Calculations on F* on C-precovered, Al/Rh-terminated RhAl(110) (7.9 C/nm²) (A = 1.01 nm²) with rev-vdW-DF2 (remark: the surface itself rearranges; the layer rearranges into a higher form than its reference, and a lower one may exist; an adsorbed state may be short-lived; the layer has a lower arrangement that the search missed; may include a further rebuilding of the surface; the layer is metastable) yield a minimum adsorbate–surface F–Al distance of 1.66 angstrom.